{"compound": "Be2GeO4", "space_group": "I-42d, no. 122", "system": "temperature: 300", "method": "r2SCAN meta-GGA", "c-axis κ_lat at 300 K from first-principles Boltzmann transport (r²SCAN) [W m⁻¹ K⁻¹]": 49.74}
{"compound": "Ge2SiO6", "space_group": "P4_2/mnm, no. 136", "system": "temperature: 300, grain: 20", "method": "r2SCAN meta-GGA", "c-axis κ_lat at 300 K from first-principles Boltzmann transport (r²SCAN) [W m⁻¹ K⁻¹]": 42.39}
{"compound": "ordered Ge0.25Si0.75S2", "space_group": "P-4, no. 81", "system": "temperature: 300", "method": "r²SCAN+rVV10", "c-axis κ_lat at 300 K from first-principles Boltzmann transport (r²SCAN) [W m⁻¹ K⁻¹]": 10.43}
{"compound": "normal spinel Mg2SnO4", "space_group": "Fd-3m, no. 227", "system": "temperature: 300", "method": "r2SCAN meta-GGA", "c-axis κ_lat at 300 K from first-principles Boltzmann transport (r²SCAN) [W m⁻¹ K⁻¹]": 27.70}
{"compound": "pyrochlore Lu2Ge2O7", "space_group": "Fd-3m", "system": "temperature: 300", "method": "r2SCAN meta-GGA", "c-axis κ_lat at 300 K from first-principles Boltzmann transport (r²SCAN) [W m⁻¹ K⁻¹]": 4.02}
{"compound": "Hf2(BO4)(PO4)", "space_group": "I-4m2, no. 119", "system": "temperature: 300, grain: 20", "method": "r2SCAN meta-GGA", "c-axis κ_lat at 300 K from first-principles Boltzmann transport (r²SCAN) [W m⁻¹ K⁻¹]": 20.95}
{"compound": "ordered Ga0.25Al0.75N", "space_group": "P-43m, no. 215", "system": "temperature: 300", "method": "r2SCAN meta-GGA", "c-axis κ_lat at 300 K from first-principles Boltzmann transport (r²SCAN) [W m⁻¹ K⁻¹]": 123.26}
{"compound": "Zn3BeSe4", "space_group": "I-42m, no. 121", "system": "temperature: 300", "method": "r2SCAN meta-GGA", "c-axis κ_lat at 300 K from first-principles Boltzmann transport (r²SCAN) [W m⁻¹ K⁻¹]": 14.63, "r2SCAN gain in phonon thermal conductivity at 300 K with all elements monoisotopic [%]": 6.8}
{"compound": "GaSiSe", "space_group": "R-3m, no. 166", "system": "temperature: 300", "method": "r²SCAN+rVV10", "c-axis κ_lat at 300 K from first-principles Boltzmann transport (r²SCAN) [W m⁻¹ K⁻¹]": 2.38}
{"compound": "Al2SnO5", "space_group": "P2/m", "system": "temperature: 300, grain: 1", "method": "r2SCAN meta-GGA", "c-axis κ_lat at 300 K from first-principles Boltzmann transport (r²SCAN) [W m⁻¹ K⁻¹]": 16.50}
{"compound": "NdTa7O19", "space_group": "P1, no. 1", "system": "temperature: 300", "method": "r2SCAN meta-GGA", "c-axis κ_lat at 300 K from first-principles Boltzmann transport (r²SCAN) [W m⁻¹ K⁻¹]": 2.05}
{"compound": "CuPt-ordered InGaAs2", "space_group": "R3m", "system": "temperature: 300", "method": "r²SCAN+rVV10", "c-axis κ_lat at 300 K from first-principles Boltzmann transport (r²SCAN) [W m⁻¹ K⁻¹]": 17.61, "observed": "In0.5Ga0.5As (alloy, F-43m): thermal conductivity = 0.05 W/(cm K) (polycrystal, lattice part, minimum of the alloy series)"}